| Compound | Space group | Method | Result |
|---|---|---|---|
| orthorhombic Bi1 C1 Ca1 F1 O4 | Pca2$_{1}$, no. 29 | HSE06 | calculated bandgap energy 4.16 eV |
| triclinic Ni7 Pt1 Si8 | P-1, no. 2 | r²SCAN | bulk modulus B 182 GPa |
| monoclinic Li6 O7 Zr2 | C2/c, no. 15 | HSE06 | calculated minimum direct band gap 5.75 eV; calculated E$_{g}$^SOC 5.70 eV |
| beta-copper pyrovanadate(001) surface | - | r2SCAN+U+rVV10 | E$_{surf}$ 0.81 J/m^2 |